Computed values

Compound; Case; Theory; Remark; Result
O vacancy in the near-interface region of SiO2 on strained Si0.5Ge0.5(001) (matched to Si); 2.0 Å into the amorphous SiO2 from interface 1, total charge 0, reaction: Si-Si + H2 → Si-H + H-Si; HSE06; "one path at one site in one model; may include a change elsewhere in the stack; not checked against measurements"; "activation barrier in the forward direction 1.84 eV; activation energy of the reverse reaction 2.46 eV; reaction energy, ΔE -0.62 eV"
oxygen vacancy near the a-HfO2/a-SiO2 interface (model 2); 1.8 Å into the amorphous HfO2 from interface 1, total charge 0, reaction: among the atoms of the O vacancy + H2, a step that breaks Hf-O, Hf-O, Hf-H, Hf-H, Hf-O and Hf-O and forms Hf-H, Hf-H, Hf-O and Hf-H; HSE06; "one path at one site in one model; a more direct path may be much lower; not checked against measurements"; "activation barrier in the forward direction 0.52 eV; activation energy of the reverse reaction 1.31 eV"
an O dangling bond (backed by two Al) near the interface of amorphous Al2O3 on monolayer MoS2; 1.6 Å into the amorphous Al2O3 from interface 1, total charge 0, reaction: O-H + H′2 → O-H′ + HH′; HSE06+D3(BJ); "one path at one site in one model; an end point may not be fully relaxed; the path dips below its start; not checked against measurements"; "activation barrier in the forward direction 1.57 eV; reaction energy, ΔE 0.00 eV"
Si dangling bond with three Si back-bonds in the near-interface region of Si(001) covered by HfSiO4; 0.5 Å into the Si from interface 2, the lower (001) face of Si against HfSiO4, total charge 0, reaction: Si• + HCl → Si-Cl + H; HISS; "one path at one site in one model; a route with other bond changes is lower; the released atom ends up bonded, not free; not checked against measurements"; "activation barrier in the forward direction 0.80 eV; activation energy of the reverse reaction 2.29 eV"
regular Si–O bond near the SiO2/GaN(1-100) interface; 1.3 Å into the amorphous SiO2 from interface 1, total charge 0, reaction: Si-O + HF → Si-F + H-O; HISS; "one path at one site in one model; an end point may not be fully relaxed; not checked against measurements"; "activation barrier in the forward direction 1.81 eV; activation energy of the reverse reaction 0.79 eV; reaction energy, ΔE 1.02 eV"
O vacancy close to the Si(001)/Si4O5N2 interface; 1.3 Å into the Si from interface 2, total charge 0, reaction: Si-Si + H2 → Si-H + H-Si; HISS; "one path at one site in one model; not checked against measurements"; "activation barrier in the forward direction 1.15 eV; activation energy of the reverse reaction 1.71 eV; reaction energy, ΔE -0.56 eV"
unsaturated Ge bond with Ge_2Si back-bonds near the SiO2/Si0.25Ge0.75(001) interface, Si0.25Ge0.75 being strain-free; 0.5 Å into the Si0.25Ge0.75 from interface 2, total charge 0, reaction: Ge-H → bare Ge + H on a nearby anion; HISS; "one path at one site in one model; the same calculation in HSE06 missed its lab check"; "activation barrier in the forward direction 3.05 eV; activation energy of the reverse reaction 1.15 eV; reaction energy, ΔE 1.90 eV"
a Ga dangling bond (backed by two As and one O) near the interface of Al2O3 on Ga-terminated GaAs(001); 0.8 Å into the GaAs from interface 1, the upper cation-terminated (001) face of GaAs against Al2O3, total charge 0, reaction: among the atoms of Ga-H + HF, a step that breaks Ga-H, Al-O, Al-O, O-Al and F-H and forms Ga-O, O-Al, O-Al, Al-F, Al-F, Al-O, Al-O and H-H; RPBE; "one path at one site in one model; a more direct path may be much lower; the start is hardly a minimum; not checked against measurements"; activation barrier in the forward direction 0.03 eV